Hf2N (I41/amd) by r2SCAN+SOC => formation enthalpy -1.32 eV atom⁻¹
ordered Ge0.1Si0.9 (R3m, no. 160) by HISS => effective mass of electrons 0.25 m0
V4ZrS5Se5 (P3m1) by rVV10 => formation enthalpy -0.90 eV atom⁻¹
zircon-type hafnium(IV) silicate, biaxially strained by +2% in the (100) plane by RS-DDH => calculated bandgap 7.92 eV [experimental value: unstrained HfSiO4 (amorphous): band gap = 6.0 eV]
hafnium indium nitride (Hf2InN) (P63/mmc, no. 194), biaxially strained by +1% in the (11-20) plane by r2SCAN meta-GGA => average volume per atom 17.0 Å3/atom
Mo6SnPt intermetallic (Pm-3, no. 200) by PET-OMAD-S (machine-learned potential) => formation enthalpy -0.07 eV atom⁻¹
Li2O (P42/mnm), -0.75% uniaxial strain along [100] by PET-MAD-S 1.6 (machine-learned potential) => E(ε) − E(0) 0.075 meV atom⁻¹, longitudinal stress in uniaxial tension (+) or compression (−) -0.290 GPa
Ge2BiSbSe5 (Cm, no. 8) by r2SCAN meta-GGA => average volume per atom 27.6 Å3/atom